Calculated properties

compound, symmetry, method, remark, ΔEf [eV atom⁻¹]
Mg3ZnO4, No. 123, PBE+D3(BJ), doubtful: it includes the strain energy of another functional's geometry, -2.4